Calculated properties

crystal; space group; theory; result
HgNi2S3; P-3m1; DFT (r2SCAN); energy of formation -0.4 eV/atom
Fm-3m Al(100) on Fm-3m InTe(100); -; r2SCAN+rVV10; "work of separation 0.809 J/m²; shortest distance across 2.80 Å; contact potential -0.113 eV"
AlTaO4(010) [Pbcn] on a GaSb(110) [F-43m] substrate; -; r2SCAN+rVV10; "work of separation 0.280 J/m²; shortest distance across 2.11 Å; interface dipole 0.107 eV"
BaTe2O6; Cmcm; hybrid DFT (HSE06); calculated band gap 3.3 eV